compound & system & functional & remark & result \\
\hline
bare, unpassivated (0001) surface of the α polymorph of Al2O3 & surface Al atom (bonded to 3 O, and to I of the adsorbate; 0.4 Å above the adsorbate-free surface's top heavy atom; one of 3 alike) beside intact adsorbed TiI4, coverage 0.73 per nm² & r2SCAN ΔSCF on r2SCAN+rVV10 geometries & its lab check passed, but had no case like this; partly dissociated, with a bond stretched by over 18%; at best metastable, as a reacted form is lower & EB(Al 2p3/2) − EB(substrate Al 2p3/2) 0.05 eV; initial-state contribution to the Al 2p3/2 core-level shift relative to the substrate peak 0.16 eV; ΔBE_final(Al 2p3/2) vs. substrate peak -0.11 eV \\
AlN(0001) surface with three F atoms per four surface Al atoms & surface Al atom (bonded to 3 N, and to C of the adsorbate; 1.7 Å below the adsorbate-free surface's top heavy atom; Al-N 1.88 Å, Al-adsorbate C 2.13 Å) beside intact adsorbed GaMe3, coverage 1.00 per nm² & r2SCAN ΔSCF on r2SCAN+rVV10 geometries & its lab check passed, but had no case like this; the slab has an unscreened polarization field; the slab's own field lowers the top's lines by roughly 0.55 eV against the substrate's; at best metastable, as a reacted form is lower; a bond of the surface opens & EB(Al 2p3/2) − EB(substrate Al 2p3/2) 0.36 eV; initial-state contribution to the Al 2p3/2 core-level shift relative to the substrate peak 0.25 eV \\